DFT results

- InGaZnO₄ in P2/m, zinc-on-gallium antisite defect (Zn_Ga), Ga and Zn ordered in rows, charge +1, spin 1, about Cs symmetry, nucleus: In with 6 O at 2.15 to 2.23 Å, 4.66 Å from the atom with the most spin: PBEsol on HSE06 geometries quadrupole coupling eQVzz/h of ¹¹⁵In 175 MHz, net spin on the atom (in its Voronoi cell) 0.000 electrons
- bixbyite In₂O₃ in Ia3̄, defect pair of a substitutional magnesium impurity at the indium site and an oxygen monovacancy (Mg_In–V_O), charge +2, spin 1/2, on the In site with 6 O at a mean 2.19 Å, about C1 symmetry, nucleus: In with 6 O at 2.15 to 2.26 Å, 2.26 Å from the atom with the most spin: DD-PBE0 on HSE06 geometries quadrupole coupling eQVzz/h of ¹¹⁵In 144 MHz, net spin on the atom (in its Voronoi cell) -0.004 electrons